Within GGA-PBEsol, In2Ga4P3Bi3 in P3m1 is found to have a formation enthalpy of 0.0 eV atom⁻¹.
Within r2SCAN+rVV10, CaFe2HfO6 in R3 (remark: not the ground state) is found to have a formation enthalpy of -2.6 eV atom⁻¹.
LaAsO4 in I41/amd was studied in HSE, where its formation enthalpy equals -2.5 eV atom⁻¹. Measurements on LaAsO4 (P21/c) find a formation enthalpy of -1556.9 kJ/mol (298 K).
HgZn4S2Te3 in R3m was studied in MACE-MPA-0 (machine-learned potential), where its formation enthalpy equals -0.5 eV atom⁻¹.
Within DFT-LDA, Ag3Sb11 in Cm (remark: doubtful: it includes the strain energy of another functional's geometry) is found to have a formation enthalpy of 0.2 eV atom⁻¹.
Rb4MgP2 in R-3m was studied in HSE, where its formation enthalpy equals -0.3 eV atom⁻¹.
La3Y2LuSb3Bi3 in Cm was studied in optB88-vdW (remark: doubtful: it includes the strain energy of another functional's geometry), where its formation enthalpy equals -1.1 eV atom⁻¹.
Within r²SCAN, RhAl3 in P6_3/mmc is found to have a formation enthalpy of -0.7 eV atom⁻¹.
NaPSSe2 in Immm was studied in PET-OMAD-S (machine-learned potential), where its formation enthalpy equals -0.4 eV atom⁻¹.
BaCuZnAl in R3m was studied in HSE, where its formation enthalpy equals -0.2 eV atom⁻¹.
RbRhTe2 in R-3m was studied in PET-MAD-S 1.6 (machine-learned potential), where its formation enthalpy equals -0.7 eV atom⁻¹.
Within r²SCAN, AlTaW4 in Cmmm is found to have a formation enthalpy of 0.0 eV atom⁻¹.
Mg2Zn5S7 in R3m was studied in PBEsol+D3(BJ), where its formation enthalpy equals -1.0 eV atom⁻¹.
LaAgMg5 in P4/mmm was studied in PET-OMAD-S (machine-learned potential), where its formation enthalpy equals -0.1 eV atom⁻¹.
Within HSE, PbIn4P4Se in R3m is found to have a formation enthalpy of -0.3 eV atom⁻¹.
Within WC, Sr2Mg2Au2Si3Ge in C2 is found to have a formation enthalpy of -0.6 eV atom⁻¹.
Within r²SCAN, KSbS2 in C2/c is found to have a formation enthalpy of -0.9 eV atom⁻¹.
AuGa in I4_1/amd was studied in DFT-LDA, where its formation enthalpy equals -0.1 eV atom⁻¹.
CrCu8 in I4/mmm was studied in MACE-MPA-0 (machine-learned potential), where its formation enthalpy equals 0.1 eV atom⁻¹.
W2VC2Si in Amm2 was studied in optPBE-vdW (remark: doubtful: it includes the strain energy of another functional's geometry), where its formation enthalpy equals -0.1 eV atom⁻¹.
Sc2BiSbO8 in Cmmm was studied in r²SCAN, where its formation enthalpy equals -2.4 eV atom⁻¹.
Within GGA-PBEsol, LuScSi2O7 in C2 is found to have a formation enthalpy of -3.3 eV atom⁻¹.
Within MS2, LiYPdSi in F-43m is found to have a formation enthalpy of -0.6 eV atom⁻¹.
Within DFT-LDA, Ba2NCl in R-3m is found to have a formation enthalpy of -1.6 eV atom⁻¹.